Simulation summary

DFT (r2SCAN) gives rhombohedral Au1 In1 P2 (space group R3m) a density of states within about 0.2 eV of the Fermi energy of 0.520 states/eV per atom and a mean carrier speed at the Fermi energy of 6.461 10⁵ m/s.
PET-OMAD-S (machine-learned potential) predicts that tetragonal Ca1 Cd2 Hf1 Sn4 (space group P4/mmm) has a V/N of 23.1 Å³/atom.